| compound | space group | functional | net magnetic moment μ [μB/atom] |
|---|---|---|---|
| Ta3WFe2 | P4/mmm | AM05 | 0.20 |